Calculated properties

Crystal, Space group, System, Functional, Remark, ²⁷Al Fermi contact coupling A_iso [MHz], ²⁷Al anisotropic hyperfine constant b (A∥ = a + 2b) [MHz]
wurtzite AlN, -, "As(N), charge +3, spin 1/2, about C1 symmetry, nucleus: Al with 3 N at 1.83 to 1.84 Å and 1 As at 2.53 Å, 2.53 Å from the atom with the most spin", r2SCAN on HSE06 geometries, the isotropic part lacks core polarization, 1.52, 7.24
α-Al2O3, R-3c, "interstitial N, charge +1, spin 1, about C1 symmetry, nucleus: Al with 6 O at 1.79 to 1.99 Å, 2.4 Å from the atom with the most spin", r2SCAN on HSE06 geometries, "a lower, rearranged state exists; the ground state is unsure; the isotropic part lacks core polarization", 12.3, 2.09